Calculated properties

A lead substitutional on tin (PbSn) in AuNi2Sn (space group #139) (sublattice concentration 1/8) was studied in DFT (PBEsol), where its a-axis lattice constant equals 5.830 Å, its c equals 6.756 Å, its doped-site bond distance d_avg, averaged over the 12 nearest neighbours equals 2.796 Å and its volumetric strain based on volume per atom equals 0.731 %.
Within HSE06 hybrid DFT, an antimony substitutional on tellurium (SbTe) in BeTe4Zn3 (space group #121) (sublattice concentration 1/16) (remark: doubtful: it includes the strain energy of another functional's geometry) is found to have a substitution energy E_sub of 1.95 eV.
Within HSE06 hybrid DFT, the (11-20) surface plane of Au6CuSn12 (space group #148) (thickness t = 12.1 Å) (remark: doubtful: it includes the strain energy of another functional's geometry) is found to have a surface formation energy of 0.62 J/m^2.
Within vdW-DF-C09, a sheet of Sn3GeS4Se4 is found to have a VBM depth below vacuum of 6.15 eV.
A neutral tin-site vacancy (VSn) in CGe6Si5Sn2 (space group #1) (supercell size: 42 atoms) was studied in HSE06 hybrid DFT, where its computed largest spacing between adjacent energy levels near the Fermi level equals 0.469 eV and its computed ε(lowest unoccupied) − ε(highest occupied) equals 0.000 eV.
Within r2SCAN meta-GGA, K2SbTe4Y (space group #10) is found to have an a-axis lattice constant of 7.831 Å, a cell length b of 4.486 Å and a c of 8.563 Å.
A neutral tellurium-site vacancy (VTe) in BaLaTe2 (space group #194) (32-atom simulation cell, with respect to the elemental phases) was studied in PET-OMAD-S (machine-learned potential), where its energy of formation equals 3.23 eV.
Within HSE06 hybrid DFT, a thin film exposing the (001) face of CoHf2Ni6 (slab thickness of about 12 Å, indexed in the ordered cell, Ni atoms nearest the surface replaced with Pt) is found to have a computed energy band gap of 0.00 eV.
Within HSE06 hybrid DFT, a neutral palladium-site vacancy (VPd) in GeLiLuPd (space group #216) (32-atom simulation cell, with respect to the elemental phases) (remark: doubtful: it includes the strain energy of another functional's geometry) is found to have an energy of formation of 2.11 eV.
The (001) surface plane of IO5Sr2 (space group #5) (thickness t = 5.6 Å) was studied in r2SCAN meta-GGA, where its density of states within about 0.2 eV of the Fermi energy equals 0.594 states/eV per atom.
CdMgSSe (space group #123) was studied in DFT (PBEsol), where its density of states within about 0.2 eV of the Fermi energy equals 0.091 states/eV per atom, its Hill-averaged shear modulus GH equals 39.77 GPa, its Young's modulus E in the Hill approximation equals 101.3 GPa, its c11 equals 128.4 GPa, its c12 equals 54.32 GPa and its c13 equals 44.44 GPa.
Within EV93, the (010) surface plane of CoHf2Si2 (space group #12) (thickness t = 3.8 Å) is found to have a density of states within about 0.2 eV of the Fermi energy of 0.861 states/eV per atom.